At the DFT-HSE06 level, NbHf₂C₃ [P3̄m1] shows a lowest optical phonon at the zone centre (negative if imaginary) of 120.2 cm⁻¹.
According to DFT-HSE06, Zn₂Mg₂STe₃ [Cm] has a calculated band gap of 2.0 eV.
At the PET-OMat-S (machine-learned potential) level, ScZnSe₂ [P4/mmm] shows an elastic constant C44 of 12.86 GPa, a Poisson's ratio (Hill average) of 0.330, a longitudinal speed of sound in a polycrystal of 4.337 km/s, a transverse speed of sound in a polycrystal of 2.183 km/s and an elastic Debye temperature of 265.4 K.
According to DFT-r2SCAN, tetragonal Ru₂Ge₃ (under 6 GPa pressure) (remark: without LO-TO splitting) has a highest zone-center phonon frequency of 344 cm⁻¹.
According to rigid-ion Morse (force field), ZnMg₃Si₂O₈ [R3̄m] has a shear modulus (Hill average) of 100.5 GPa, a Young's modulus (Hill average) of 255.4 GPa, an elastic constant C11 of 323.4 GPa, an elastic constant C12 of 121.5 GPa, an elastic constant C13 of 110.6 GPa and an elastic constant C33 of 337.5 GPa.
According to AM05, LaAsTe [P4/nmm] has a formation energy of -1.2 eV per atom.
At the HSE06+BSE level, K₂RbCsI₄ [P2/m] (under 2 GPa pressure) shows a refractive index at 589 nm with excitons of 1.964.
At the HISS level, MAX-phase GaZr₂C (remark: doubtful: it includes the strain energy of another functional's geometry) shows an energy relative to the R3m structure of -37.77 meV/atom.